Calculated properties

With sX-LDA, we obtain for C₈Si₅Ti₃ (space group P3m1) a calculated smallest direct gap of 1.264 eV. Calculations on the scandium indium gallium carbide Sc₄InGaC₂ (space group R3̄m) with DFT-PBEsol yield an elastic constant C33 of 171.1 GPa, an elastic constant C44 of 25.03 GPa, a Poisson's ratio (Hill average) of 0.348, a longitudinal speed of sound in a polycrystal of 5.298 km/s, a transverse speed of sound in a polycrystal of 2.561 km/s and an elastic Debye temperature of 331.1 K. Calculations on BeAl2P2 (space group P63/mmc) with MACE-MPA-0 (machine-learned potential) yield a volume of 17.2 Å³/atom. With PET-OMat-S (machine-learned potential), we obtain for Ta4V6GaSi (space group P-3m1) a shear modulus (Hill average) of 70.36 GPa, a Young's modulus (Hill average) of 187.1 GPa, an elastic constant C11 of 254.8 GPa, an elastic constant C12 of 134.5 GPa, an elastic constant C13 of 141.4 GPa and an elastic constant C33 of 311.8 GPa. Calculations on As₂BiGa₄N (space group R3m) with PET-OMat-S (machine-learned potential) yield a shear modulus (Hill average) of 17.23 GPa, a Young's modulus (Hill average) of 46.75 GPa, an elastic constant C11 of 73.08 GPa, an elastic constant C12 of 47.92 GPa, an elastic constant C13 of 36.23 GPa and an elastic constant C33 of 105.3 GPa. With rVV10, we obtain for Zn8Te3Se5 (space group Cm) a calculated band gap of 0.74 eV. Calculations on RbBrCl2 (space group R-3m) (+2% biaxial strain in the (0001) plane, other dimensions held) with evGW@r²SCAN yield a calculated band gap of 6.23 eV. With rMS-RPBEl, we obtain for the manganese cobalt boride MnCo₂B₄ (space group Immm) (↑↑ spin arrangement) a magnetic moment of 0.26 μB/atom. Calculations on BrCl₆CsCuK (space group P4/nmm) with DFT-PBEsol yield a hole mass (harmonic mean over directions) of 0.410 m_e and an energy relative to the I-4m2 order of -1.820 meV/atom. With DFT (r2SCAN), we obtain for the titanium iron fluoride Ti₂FeF₉ (space group P3̄m1) (remark: doubtful) a lowest optical phonon at the zone centre (negative if imaginary) of -1181 cm⁻¹. Calculations on Nb₃ZnIn₂ intermetallic (space group P4/mmm) (external pressure of 12 GPa) with DFT-PBEsol (remark: doubtful) yield a density of states within about 0.2 eV of the Fermi level of 0.389 states/eV per atom. With DFT (LDA), we obtain for the tin niobium platinum selenide SnNbPt₂Se₈ (space group P2/m) a density of states within about 0.4 eV of the Fermi level of 0.335 states/eV per atom. With BEEF-vdW, we obtain for VReFe₄ intermetallic (space group F4̄3m) (remark: doubtful) a volume of 12.0 Å³/atom. With DFT-PBEsol, we obtain for Co₄Cu₃ intermetallic (space group R3̄m) a volume of 10.8 Å³/atom. Calculations on the molybdenum tungsten antimonide MoWSb₃ (space group Cm) (external pressure of 4 GPa) with DFT (r2SCAN) yield a longest distance from W to its first shell of neighbours of 2.907 Å and a change in volume of -3.201 %. Calculations on the tantalum vanadium nitride TaV₂N₃ (space group R32) with DFT (LDA) yield a density of states within about 0.2 eV of the Fermi level of 0.132 states/eV per atom. With DFT (r2SCAN), we obtain for AsNa₆PS₈ (space group Pm) (uniaxial [001] strain of -2%) (remark: doubtful) a hole mass (harmonic mean over directions) of 2.626 m_e. With evGW0@r²SCAN, we obtain for B6NP4As (space group P3m1) a calculated smallest direct gap of 1.270 eV. Calculations on Al5N3As2 (space group C2) with hybrid DFT (HSE06) yield a formation energy of -0.91 eV/atom. With PET-OMat-S (machine-learned potential), we obtain for Cu₂Se₃Si (space group Cc) (-2.4% isotropic strain within the (010) plane) a volume of 20.6 Å³/atom. With HSE06@PBE, we obtain for a 2D sheet of Ga₂InSe₂Te (uniaxial ΔL/L0 = +2% along the in-plane direction orthogonal to a shortest lattice vector) (remark: doubtful) an ionization potential of 5.61 eV. Calculations on GeSn₂Te₆ (space group R3̄) with vdW-DF-C09 yield a formation energy of -0.13 eV/atom. Calculations on Co₂Au₆Ni intermetallic (space group Fmmm) with PET-OMat-S (machine-learned potential) (remark: without LO-TO splitting) yield a highest zone-center phonon of 202 cm-1. Calculations on γ-GaSe (space group R3m) (uniaxial [112̄0] strain of +1.5%) with HLE17 yield a hole mass (harmonic mean over directions) of 0.448 m_e. When GaSe (phase not stated) is measured, the hole mass is 0.5 m_e (density-of-states, approximate value, p-type, Hall constant).